DFT results

MgLa2O4 [Cmce] by r²SCAN → energy of formation -3.44 eV per atom
zincblende TcN by r2SCAN+rVV10 → energy of formation -0.04 eV per atom
PtSiS3 [C2/m] by r2SCAN+rVV10 → energy of formation -0.62 eV per atom
KHg2NbMo2Te2Se4 [Cm] by r2SCAN+rVV10 → energy of formation -0.67 eV per atom
ordered Mg0.2Cd0.8Cu [P4/m] by r²SCAN → energy of formation 0.03 eV per atom
Bi2Te3-type In2Te3 by rev-vdW-DF2 → energy of formation -0.24 eV per atom [measured: In2Te3 (ZnS type, F-43m): formation enthalpy = -199 kJ/mol, or -0.412 eV/atom (298 K)]
Sn2Zn4SeS3Cl8 [P2/c] by r2SCAN+rVV10 → energy of formation -1.08 eV per atom
MgBaAsH [P4/nmm] by r²SCAN → energy of formation -0.99 eV per atom
GaCuSi2As4 [I-4] by r²SCAN → energy of formation -0.21 eV per atom
Dy2Ge6Se9 [P-31m] by r2SCAN+rVV10 → energy of formation -0.72 eV per atom
hexagonal La2O3 [P-3m1] by HSE06 → energy of formation -3.51 eV per atom [measured: formation enthalpy = -428.7 kcal/mol (hexagonal, 298.15 K)]
BeNi7 [Fm-3m] by r²SCAN → energy of formation -0.07 eV per atom
Mo6Nb5Hf [P-3m1] by PBEsol → energy of formation -0.10 eV per atom
AlCdSiAs3 [P21] by r²SCAN → energy of formation -0.33 eV per atom
ZnCN2 [I-42d] by r²SCAN → energy of formation -0.15 eV per atom
GaLaLi2Se4 [I-42m] by HSE06 → energy of formation -1.46 eV per atom
Hf3Co2Cu2Sb4 [P-4m2] by r²SCAN → energy of formation -0.49 eV per atom
Sn3Zn4O10 [C2/m] by r²SCAN → energy of formation -1.70 eV per atom
Zr3B2N2 [R3m] by r²SCAN → energy of formation -1.47 eV per atom
K2AgInP2 [Ibam] by r2SCAN+rVV10 → energy of formation -0.42 eV per atom
Pd4W [I4/m] by r²SCAN → energy of formation -0.07 eV per atom
AgCrSe2O6 [R-3] by r²SCAN → energy of formation -1.06 eV per atom
GaGe [P-3m1] by r²SCAN → energy of formation 0.19 eV per atom
SnAuRbTe3 [Ibam] by r²SCAN → energy of formation -0.52 eV per atom
Al4NiDy [Cmcm] by r²SCAN → energy of formation -0.59 eV per atom
smithite (AgAsS2) [C2/c] by r2SCAN+rVV10 → energy of formation -0.16 eV per atom
ThS [P63/mmc] by r²SCAN → energy of formation -1.88 eV per atom [measured: ThS (Fm-3m): formation enthalpy = -100 kcal/mol (298 K)]
ThPt2Se4 [I41/a] by r²SCAN → energy of formation -1.04 eV per atom
KRuO3 [Pm-3m] by r2SCAN+U → energy of formation -1.25 eV per atom
K3O [R-3c] by r²SCAN → energy of formation -0.85 eV per atom
InLa2O2 [I4/mmm] by r²SCAN → energy of formation -2.66 eV per atom
Li2Si3O7 [Cmc21] by r²SCAN → energy of formation -2.86 eV per atom